First-principles data

| compound | system | theory | remark | result |
|---|---|---|---|---|
| vacant As site close to the coherent, pseudomorphic In₀.₅Ga₀.₅P/GaAs(001) interface | 7.7 Å into the GaAs from interface 1, site bonded to 4 Ga | HSE06 | one site in one model; a metastable level; this method missed its lab check | ε(+3/+2) − E_VBM, GaAs 0.09 eV; trap level (+3/+2) below EC of GaAs 1.16 eV; ε(+3/+2) − E_VBM, In₀.₅Ga₀.₅P 0.44 eV; trap level (+3/+2) below EC of In₀.₅Ga₀.₅P 1.31 eV; ε(+1/0) − E_VBM, GaAs 0.75 eV; trap level (+1/0) below EC of GaAs 0.50 eV |
| oxygen vacancy near the interface of (110)-oriented GaAs with HfO₂ | 5.4 Å into amorphous HfO₂ from interface 1, the upper GaAs(110) face against HfO₂, site bonded to 3 Hf | TASK | one site in one model; the glass itself may hold the carrier; not converged with the cell's size; a lower structure may be missing; the same calculation in HSE06 missed its lab check | ε(+2/0) − E_VBM, GaAs 1.15 eV |
| vacant arsenic site near the boundary between the Al₂O₃ overlayer and gallium-terminated GaAs(001) | IF 1, upper cation-terminated (001) GaAs face against Al₂O₃, depth 4.7 Å in GaAs, NN: 4 Ga | HISS | one site in one model; a metastable level in HSE06; the same calculation in HSE06 missed its lab check | ε(+2/+1) − E_VBM, GaAs 0.05 eV; ε(+1/0) − E_VBM, GaAs 0.97 eV; ε(0/-1) − E_VBM, GaAs 0.94 eV |
| interstitial H near the interface of pseudomorphic Al0.25Ga0.75As on GaAs(001) | 7.0 Å into the GaAs from interface 2, bonded to 1 As + 1 Ga at charge +1, bonded to 1 Ga at charge -1 | HSE06 | one site in one model; its depth differs with its charge; this method missed its lab check | ε(+1/-1) − E_VBM, GaAs 0.80 eV; trap level (+1/-1) below EC of GaAs 0.45 eV; ε(+1/-1) − E_VBM, Al₀.₂₅Ga₀.₇₅As 0.94 eV; trap level (+1/-1) below EC of Al₀.₂₅Ga₀.₇₅As 0.63 eV |